DFT results

Task: estimate the r²SCAN+rVV10 result for Ba4LaS5 (space group I4/m).
Answer: volume 30.7 Å³/atom

Task: estimate the r²SCAN result for the Mo6Fe7 mu phase (10-11) surface.
Answer: surface energy γ 2.84 J/m²

Task: estimate the r²SCAN result for the (10-11) surface of Zr2Fe3Si (space group P63/mmc).
Answer: surface energy γ 2.47 J/m²

Task: estimate the r²SCAN+U result for Ba2CuScO4 (space group P4/mmm).
Answer: calculated density 5.46 g/cm³ and decomposition energy ΔEd (compound minus competing phases) -38 meV atom⁻¹